Computed values

With r²SCAN+D4, we obtain for the (112̄0) surface plane of RbK₂Bi (space group P6̄m2) (6.2 Å thick layer) a valence band maximum below the vacuum level of 2.00 eV.

Calculations on the (112̄0) surface plane of ordered Cd₀.₂Zn₀.₈Se₀.₄Te₀.₆ (space group R3m) (8.4 Å thick layer) with HISS yield a valence band maximum below the vacuum level of 6.20 eV.